First-principles data

Pm-3m AuZn(110) grown on Fm-3m LiI(100) was studied in r²SCAN+rVV10 (remark: this method failed a lab check: work of separation), where its work of separation equals 0.335 J/m².
R-3m Sb(0001) grown on Fm-3m HgF2(111) was studied in r²SCAN+rVV10 (remark: this method failed a lab check: work of separation), where its work of separation equals 0.898 J/m².
P42/mnm RuO2(110) on P-4m2 InGaAs2(100) [zincblende (110)] was studied in r²SCAN+rVV10, where its shortest interatomic distance across the interface equals 1.85 Å and its interface dipole potential equals 0.915 eV.
Within r²SCAN+rVV10, monolayer WSe2 on TiSe2 is found to have an unrelaxed work of separation W_sep of 0.285 J/m², an interlayer distance of 3.46 Å, a WF of the contact of 5.52 eV and a sheet-induced vacuum level shift of -0.245 eV.
C2/c BiVO4(010) grown on Pca21 HfO2(100) was studied in r²SCAN+rVV10, where its work of separation equals 2.35 J/m², its shortest interatomic distance across the interface equals 2.23 Å and its interface dipole potential equals -0.199 eV.
Within r2SCAN, Zr5Si4 (space group P41212) is found to have a compression modulus of 140 GPa.
eta-Ti4Cu2O was studied in r2SCAN, where its ρ_calc equals 6.02 g/cm³, its E_compound − E_competing phases equals -37 meV/atom, its cohesive energy equals 5.17 eV per atom and its DOS at the Fermi level equals 0.57 per eV per atom.
Within r²SCAN+rVV10, Fm-3m LiI(110) grown on Pnma MgB4(101), lattice match 3 is found to have a work of separation of 0.843 J/m², a shortest interatomic distance across the interface of 2.29 Å and an interface dipole potential of 1.19 eV.